## orthorhombic zirconium iron nitride Zr₃FeN in Cmcm, (1 1 0) face, d_slab = 12.5 Å
SG4 results
remark: doubtful: it includes the strain energy of another functional's geometry
surface energy: 2.15 J/m²

## HgAs2 in P-3m1
sX-LDA results
theoretical band gap: 0.00 eV